Crystal & Symmetry & System & Functional & Remark & Result \\
\hline
Hf$_{3}$S$_{2}$Se$_{2}$Te$_{2}$ & P3m1 & +3.6% shear strain between [1-100] and [0001] & HSE06+D3(BJ) & - & near-Fermi-level density of states (DOS, window half-width ≈ 0.2 eV) 0.082 states/eV per atom \\
BaPbRu2O6 & P3m1 & - & PBEsol & - & near-Fermi-level density of states (DOS, window half-width ≈ 0.2 eV) 0.685 states/eV per atom \\
AlLiF$_{6}$ & R$\bar{3}$ & on the lattice of AlAgF6 & WC & doubtful: a missing or small moment may come from starting with too little spin, or none & near-Fermi-level density of states (DOS, window half-width ≈ 0.2 eV) 1.169 states/eV per atom \\
YScAu$_{2}$Si$_{2}$ & P3m1 & - & PBEsol & doubtful: the average over energy may be far from the value at the Fermi level itself, and can even change the other way & near-Fermi-level density of states (DOS, window half-width ≈ 0.2 eV) 0.367 states/eV per atom \\
Zr$_{2}$Te & Cmcm & -3% biaxial strain in the (010) plane & rev-vdW-DF2 & - & near-Fermi-level density of states (DOS, window half-width ≈ 0.2 eV) 0.691 states/eV per atom \\
Pt4Rh & I4/m & on the lattice of Co4Rh & r2SCAN & - & near-Fermi-level density of states (DOS, window half-width ≈ 0.2 eV) 1.225 states/eV per atom \\
Hf$_{2}$Pd$_{3}$Si$_{4}$ & P$\bar{3}$m1 & on the lattice of Hf2Ni3Si4 & r2SCAN & - & near-Fermi-level density of states (DOS, window half-width ≈ 0.2 eV) 0.280 states/eV per atom \\
ScC$_{2}$ & C2/m & - & HSE06 & - & near-Fermi-level density of states (DOS, window half-width ≈ 0.2 eV) 0.066 states/eV per atom \\
A15 Mo$_{3}$Ge & Pm$\bar{3}$n & at 4.5 GPa & r2SCAN & - & near-Fermi-level density of states (DOS, window half-width ≈ 0.2 eV) 0.489 states/eV per atom \\
TiRuCoAl & Pmmm & - & BEEF-vdW & - & near-Fermi-level density of states (DOS, window half-width ≈ 0.2 eV) 0.164 states/eV per atom; average v$_{F}$ 3.103 10⁵ m/s \\
TaNbRh$_{6}$ & P4/mmm & -4.5% biaxial strain in the (001) plane & HSE06 & - & near-Fermi-level density of states (DOS, window half-width ≈ 0.2 eV) 0.313 states/eV per atom \\
YGaSnSi & P4/mmm & - & r2SCAN+D3(BJ)-ATM & - & near-Fermi-level density of states (DOS, window half-width ≈ 0.2 eV) 0.361 states/eV per atom \\